{"formula": "barium copper iron oxide (Ba4Cu3FeO8)", "sg": "P4_2/mmc", "xc": "r2SCAN meta-GGA", "theoretical electronic band gap [eV]": 0.83}
{"formula": "Li2Tl", "sg": "Cmcm", "xc": "r2SCAN meta-GGA", "theoretical electronic band gap [eV]": 0.00}
{"formula": "MnB2O4", "sg": "I-4", "xc": "r²SCAN+U", "theoretical electronic band gap [eV]": 4.75}
{"formula": "lithium niobium oxide (Li3NbO4)", "sg": "Cmcm", "xc": "r2SCAN meta-GGA", "theoretical electronic band gap [eV]": 5.53}
{"formula": "RbKTe", "sg": "P4/nmm", "xc": "r²SCAN+rVV10", "theoretical electronic band gap [eV]": 2.32}
{"formula": "calcium cadmium phosphide (CaCdP8)", "sg": "P1", "xc": "HSE06 hybrid DFT", "theoretical electronic band gap [eV]": 1.07}
{"formula": "Au2P7", "sg": "C2/m", "xc": "r2SCAN meta-GGA", "theoretical electronic band gap [eV]": 0.23}
{"formula": "ordered NiSn0.5Ge0.5", "sg": "Pmn2_1", "xc": "r2SCAN meta-GGA", "theoretical electronic band gap [eV]": 0.00}